C11b MoSi2 (112)[1-10] symmetric tilt GB with Sn on Mo sites, 4.89 solute atoms/nm² / LAK + Landauer transport (remark: the same calculation in r2SCAN missed its lab check on pure metals' clean boundaries; the solute changed the boundary's structure; may not be converged; sensitive to the cell, as the crystal has few channels) / specific resistance added to the clean boundary's: 8.8 fΩ m² / specific resistance: 25.2 fΩ m² / mean electron reflection probability: 74.5 % / Landauer conductance per area: 0.02961 ×10¹⁵ S/m²
oxygen interstitial in an asymmetric Σ27 CSL boundary of fcc rhodium, misorientation angle 35.4°, boundary planes (1 -4 1)/(-11 -4 5), site at rank 132 of 146 in descending stability according to a machine-learned interatomic potential, solute atoms per area 1.09 nm⁻² / PBEsol + Landauer transport (remark: the same calculation in r2SCAN missed its lab check on pure metals' clean boundaries) / specific resistance added to the clean boundary's: 0.043 fΩ m² / specific resistance: 0.499 fΩ m² / mean electron reflection probability (incident from the (1 -4 1) grain): 54.0 % / mean electron reflection probability (incident from the (-11 -4 5) grain): 53.6 % / Landauer conductance per area: 1.079 ×10¹⁵ S/m²
Ta at the Σ19 (116)[1-10] symmetric tilt grain boundary in bcc Mo, substituting for Mo, 3.27 solute atoms per nm² / r²SCAN + Landauer transport (remark: this method missed its lab check on pure metals' clean boundaries; may not be converged) / specific resistance added to the clean boundary's: -0.127 fΩ m² / specific resistance: 0.724 fΩ m² / mean electron reflection probability: 47.3 % / Landauer conductance per area: 0.6533 ×10¹⁵ S/m²
hcp-Ru asymmetric 70° (10 -6 -4 1)/(8 -6 -2 -9) grain boundary with Cl impurities, minimum-energy arrangement found, solute density 7.94 atoms nm⁻² / LAK + Landauer transport (remark: the same calculation in r2SCAN missed its lab check on pure metals' clean boundaries; the solute changed the boundary's structure; a lower structure may exist; without spin, though a magnetic state lies lower) / specific resistance added to the clean boundary's: 0.6 fΩ m² / specific resistance: 1.37 fΩ m² / mean electron reflection probability (incident from the (10 -6 -4 1) grain): 66.3 % / mean electron reflection probability (incident from the (8 -6 -2 -9) grain): 70.3 % / Landauer conductance per area: 0.5004 ×10¹⁵ S/m²
S substitutionals on Si sites at the (131) TB in C54 TiSi2, 2.74 solutes/nm², a < b < c setting / PBEsol + Landauer transport (remark: the same calculation in r2SCAN missed its lab check on pure metals' clean boundaries; may not be converged) / specific resistance added to the clean boundary's: 0.21 fΩ m² / specific resistance: 2.13 fΩ m² / mean electron reflection probability: 57.0 % / Landauer conductance per area: 0.2676 ×10¹⁵ S/m²
P substituting for Al at the Σ3 (112)[1-10] symmetric tilt grain boundary in L12 Al3Sc, 1.22 solute atoms/nm² / r²SCAN + Landauer transport (remark: this method missed its lab check on pure metals' clean boundaries; may not be converged) / specific resistance added to the clean boundary's: -0.010 fΩ m² / specific resistance: 1.77 fΩ m² / mean electron reflection probability: 49.8 % / Landauer conductance per area: 0.2820 ×10¹⁵ S/m²
C at the Σ27 (115)[1-10] symmetric tilt grain boundary in fcc Cu, interstitial, 3.01 solute atoms/nm² / PBEsol + Landauer transport (remark: the same calculation in r2SCAN missed its lab check on pure metals' clean boundaries; may depend on the cell's size; the solute changed the boundary's structure; may not be converged) / specific resistance added to the clean boundary's: 0.234 fΩ m² / specific resistance: 0.355 fΩ m² / mean electron reflection probability: 28.7 % / Landauer conductance per area: 0.8078 ×10¹⁵ S/m²
interstitial O at the asymmetric 35.4° grain boundary (1 -4 1)/(-11 -4 5) (Σ27) in bcc W, site ranked 29 of 88 from the most stable by a learned potential, 0.78 solute atoms per nm² / PBEsol + Landauer transport (remark: the same calculation in r2SCAN missed its lab check on pure metals' clean boundaries; the solute changed the boundary's structure) / specific resistance added to the clean boundary's: 0.045 fΩ m² / specific resistance: 1.41 fΩ m² / mean electron reflection probability (incident from the (1 -4 1) grain): 57.4 % / mean electron reflection probability (incident from the (-11 -4 5) grain): 56.5 % / Landauer conductance per area: 0.4040 ×10¹⁵ S/m²
interstitially O-doped Σ17 (1 -5 5)/(-7 -1 1) asymmetric GB (61.9°) in CoSi2 (C1, fluorite), site at rank 55 of 77 in descending stability according to a machine-learned interatomic potential, solute atoms per area 0.99 nm⁻² / PBEsol + Landauer transport (remark: the same calculation in r2SCAN missed its lab check on pure metals' clean boundaries; may depend on the cell's size; without spin, though a magnetic state lies lower; may not be converged) / specific resistance added to the clean boundary's: 0.3 fΩ m² / specific resistance: 3.16 fΩ m² / mean electron reflection probability (incident from the (1 -5 5) grain): 71.8 % / mean electron reflection probability (incident from the (-7 -1 1) grain): 71.6 % / Landauer conductance per area: 0.2271 ×10¹⁵ S/m²
S substituting for Al at the Σ7 (321)[-111] symmetric tilt grain boundary in CsCl-type RuAl, 1.0 solute atoms per nm² / LAK + Landauer transport (remark: the same calculation in r2SCAN missed its lab check on pure metals' clean boundaries; may not be converged) / specific resistance added to the clean boundary's: -0.12 fΩ m² / specific resistance: 1.06 fΩ m² / mean electron reflection probability: 59.1 % / Landauer conductance per area: 0.5579 ×10¹⁵ S/m²
P_Ni at the Σ5(310)[001] STGB in NiAl (CsCl structure), 3.86 solute atoms/nm² / r²SCAN + Landauer transport (remark: this method missed its lab check on pure metals' clean boundaries; may not be converged) / specific resistance added to the clean boundary's: 0.709 fΩ m² / specific resistance: 1.28 fΩ m² / mean electron reflection probability: 56.2 % / Landauer conductance per area: 0.4381 ×10¹⁵ S/m²
Sn_Si substitutional defect at the (110) twin boundary of MnP-type NiSi, 1.47 solute atoms/nm² / PBEsol + Landauer transport (remark: the same calculation in r2SCAN missed its lab check on pure metals' clean boundaries; may not be converged) / specific resistance added to the clean boundary's: 0.11 fΩ m² / specific resistance: 1.26 fΩ m² / mean electron reflection probability: 43.7 % / Landauer conductance per area: 0.3470 ×10¹⁵ S/m²
hydrogen at a Σ5 coincidence-site-lattice symmetric tilt boundary in fcc Ir, (210) plane and [001] tilt axis, interstitial, 6.05 solute atoms/nm² / PBEsol + Landauer transport (remark: the same calculation in r2SCAN missed its lab check on pure metals' clean boundaries) / specific resistance added to the clean boundary's: -0.020 fΩ m² / specific resistance: 0.431 fΩ m² / mean electron reflection probability: 47.1 % / Landauer conductance per area: 1.093 ×10¹⁵ S/m²